monoclinic Al2F5H [C2]; G0W0+BSE; electron–hole binding energy of the lowest direct excitonic state 1.806 eV; energy of the first bright exciton 9.211 eV; refractive index at 589 nm including excitonic effects 1.425
orthorhombic GaO4Ta [Pnc2]; HSE06+BSE; electron–hole binding energy of the lowest direct excitonic state 0.703 eV; refractive index at 589 nm including excitonic effects 2.208
cubic F6ScY [Fm-3m]; HSE06+BSE; electron–hole binding energy of the lowest direct excitonic state 2.997 eV; energy of the first bright exciton 7.000 eV; refractive index at 589 nm including excitonic effects 1.497
hexagonal BrF2Na [P63/mmc]; G0W0+BSE; electron–hole binding energy of the lowest direct excitonic state 2.677 eV; refractive index at 589 nm including excitonic effects 1.535
zircon O4ScV, at 2 GPa; HSE06+BSE; electron–hole binding energy of the lowest direct excitonic state 0.490 eV; refractive index at 589 nm including excitonic effects 2.303
Cs2TiF6 [Fm-3m]; HSE06+BSE; electron–hole binding energy of the lowest direct excitonic state 3.932 eV; energy of the first bright exciton 3.886 eV; optical reflectivity at a wavelength of 589 nm 4.662 %; real refractive index (589 nm) 1.551
zircon-type O4PY; G0W0+BSE; electron–hole binding energy of the lowest direct excitonic state 1.011 eV; energy of the first bright exciton 8.053 eV; refractive index at 589 nm including excitonic effects 1.779 [measured: refractive index = 1.72]
Tl2ZrF6 [P-3m1], at 5 GPa; HSE06+BSE; electron–hole binding energy of the lowest direct excitonic state 0.819 eV; energy of the first bright exciton 5.255 eV; refractive index at 589 nm including excitonic effects 1.994
tetragonal CdCsF4Tl [I4mm], on the lattice of CsMgTlF4; G0W0+BSE; electron–hole binding energy of the lowest direct excitonic state 0.743 eV; energy of the first bright exciton 5.471 eV; refractive index at 589 nm including excitonic effects 1.829
monoclinic B2MgS3Se [Cm], +2.25% biaxial strain in the (100) plane; HSE06+BSE; electron–hole binding energy of the lowest direct excitonic state 0.277 eV; refractive index at 589 nm including excitonic effects 2.445
HfTiO4 [I41md]; HSE06+BSE; electron–hole binding energy of the lowest direct excitonic state 0.598 eV; energy of the first bright exciton 3.591 eV; refractive index at 589 nm including excitonic effects 2.386 [measured: HfTiO4 (orthorhombic, Pbcn): refractive index = 2.2 (film, at 550 nm, annealed, XPS Hf:Ti 0.38:0.62)]
orthorhombic AlNbO4 [Pnc2], +0.8% uniaxial strain along [100]; HSE06+BSE; electron–hole binding energy of the lowest direct excitonic state 0.904 eV; energy of the first bright exciton 4.078 eV; refractive index at 589 nm including excitonic effects 2.291